r2SCAN+rVV10 gives Tl2PbUSe4 [No. 10] a mean atomic volume of 30.1 Å^3/atom.